Simulation summary

crystal  symmetry  system  method  computed E_g (direct) [eV]  ΔE vs. the undeformed cell [meV atom⁻¹]  uniaxial stress σ (positive in tension) [GPa]
F3In2P3Sc2  C2, no. 5  ε_[010] = -3%, uniaxial  DFT-HSE06  1.319  2.362  -1.135